Simulation summary

Crystal, Space group, Case, Method, Remark, Result
intermetallic TaMnPt₆, "P4/mmm, No. 123", -, GGA-PBEsol, -, net magnetic moment μ 0.6 μB/atom
Ti3Si4C7, R3m, "Al substituting for Si (site 4 of 4), 8.33% Al", r²SCAN, -, "lattice constant a 3.174 Å; c-axis length 55.83 Å; doped-site bond distance d_avg, averaged over the 4 nearest neighbours 2.028 Å; change in cell volume per atom 0.907 %"
intermetallic Sc₂IrAl, "P4/mmm, No. 123", -, GGA-PBEsol, -, volume per atom 18 Å³ per atom
intermetallic CaZn₄Al₂, "I4/mmm, No. 139", "(101) facet, 8.2 Å thick film", vdW-DF3-opt2, doubtful, electronic DOS in a window of about ±0.2 eV centered on the Fermi energy 0.424 states/eV per atom